Simulation summary

BaAg₂ (011)/Cu₃Al (100) / r²SCAN+rVV10 / interfacial work of separation 1.68 J m⁻² / minimum distance across the interface d_min 2.54 Å / work function of BaAg₂ minus that of Cu₃Al -2.62 eV
CaAg (010)/SrMg (110) / r²SCAN+rVV10 / interfacial work of separation 0.961 J m⁻² / minimum distance across the interface d_min 3.15 Å / work function of CaAg minus that of SrMg -0.150 eV
AgAlS₂ (101)/InP (110) / r²SCAN+rVV10 / interfacial work of separation 0.941 J m⁻² / minimum distance across the interface d_min 2.36 Å / potential step due to the interface dipole 0.417 eV
FeNi (100)/FeCo (110) / r²SCAN+rVV10 / interfacial work of separation 4.41 J m⁻² / minimum distance across the interface d_min 2.30 Å / work function of FeNi minus that of FeCo -0.516 eV
Pm-3m BaMoO3(111) on P63/mmc Nd(0001) / r²SCAN+rVV10 / interfacial work of separation 2.63 J m⁻² / minimum distance across the interface d_min 2.42 Å / work function of BaMoO₃ minus that of Nd 0.702 eV
TiB₂ (101̄2)/Zr₃AlN (021) / r²SCAN+rVV10 / interfacial work of separation 4.67 J m⁻² / minimum distance across the interface d_min 2.19 Å / work function of TiB₂ minus that of Zr₃AlN 1.08 eV
Ca (100)/La₂O₂S (011̄1) / r²SCAN+rVV10 (remark: this method failed a lab check: work of separation) / interfacial work of separation 1.04 J m⁻²
In (101) in contact with X2 oxyorthosilicate-structured Y₂SiO₅ (001) / r²SCAN+rVV10 (remark: this method failed a lab check: a work of adhesion's change between two substrates) / interfacial work of separation 0.770 J m⁻² / min(W_sep, 2γ_metal) 0.774 J m⁻² / Young–Dupré contact angle 60.2 deg
ZnGa₂O₄ (110)/SrHfO₃ (001), fit 2 / r²SCAN+rVV10 / interfacial work of separation 2.67 J m⁻² / minimum distance across the interface d_min 1.90 Å / potential step due to the interface dipole 1.48 eV
Pt₃Te₄ (0001)/Mg₄Ta₂O₉ (0001) / r²SCAN+rVV10 (remark: this method failed a lab check: work of separation) / interfacial work of separation 0.420 J m⁻²
TaN (101̄0) (P6̄2m)/Cr₃C (010) / r²SCAN+rVV10 / interfacial work of separation 5.04 J m⁻² / minimum distance across the interface d_min 1.88 Å / work function of TaN minus that of Cr₃C -0.155 eV
Na (100)/Ru₄Si₃ (001) / r²SCAN+rVV10 / interfacial work of separation 1.60 J m⁻² / minimum distance across the interface d_min 2.87 Å / work function of Na minus that of Ru₄Si₃ -2.03 eV
F-43m ZnTe(110) on Pca21 ZrO2(110) / r²SCAN+rVV10 / interfacial work of separation 0.598 J m⁻² / minimum distance across the interface d_min 1.89 Å / potential step due to the interface dipole 1.40 eV
PbS (110)/InP (110), fit 2 / r²SCAN+rVV10 / interfacial work of separation 1.04 J m⁻² / minimum distance across the interface d_min 2.57 Å / potential step due to the interface dipole -0.753 eV
LaNbO₄ (110)/YOF (0001) / r²SCAN+rVV10 / interfacial work of separation 0.612 J m⁻² / minimum distance across the interface d_min 2.48 Å / potential step due to the interface dipole -0.811 eV
hexagonal ZnS (101̄0) [4H polytype]/CaCrO₄ (100) / r²SCAN+rVV10 / interfacial work of separation 0.537 J m⁻² / minimum distance across the interface d_min 2.02 Å / potential step due to the interface dipole 0.417 eV
BeF₂ (101̄1)/CuGaSe₂ (110), fit 2 / r²SCAN+rVV10 / interfacial work of separation 0.418 J m⁻² / minimum distance across the interface d_min 2.01 Å / potential step due to the interface dipole -0.0525 eV
Zr (101̄0)/4H SiC (112̄0) / r²SCAN+rVV10 (remark: this method failed a lab check: work of separation) / interfacial work of separation 4.22 J m⁻²
I41/amd Sn(110) on R-3m MoB2(10-14) / r²SCAN+rVV10 / interfacial work of separation 2.01 J m⁻² / minimum distance across the interface d_min 2.38 Å / work function of Sn minus that of MoB₂ -0.285 eV
LaYO₃ (100)/TiPtGe (110) / r²SCAN+rVV10 / interfacial work of separation 2.49 J m⁻² / minimum distance across the interface d_min 1.84 Å / potential step due to the interface dipole -1.37 eV
P42/mnm GeO2(100) on P-3m1 BaMg2P2(10-11) / r²SCAN+rVV10 / interfacial work of separation 0.705 J m⁻² / minimum distance across the interface d_min 1.96 Å / potential step due to the interface dipole 2.10 eV
PtCoO₂ (0001)/AgGaTe₂ (101), fit 2 / r²SCAN+rVV10 (remark: this method failed a lab check: work of separation) / interfacial work of separation 3.19 J m⁻²
MgV₂O₆ (101̄)/hexagonal CdSe (101̄0) / r²SCAN+rVV10 / interfacial work of separation 0.319 J m⁻² / minimum distance across the interface d_min 2.37 Å / potential step due to the interface dipole -0.300 eV
I4/mmm In(101) on Cmcm CaAg(001) / r²SCAN+rVV10 / interfacial work of separation 1.59 J m⁻² / minimum distance across the interface d_min 2.80 Å / work function of In minus that of CaAg 0.764 eV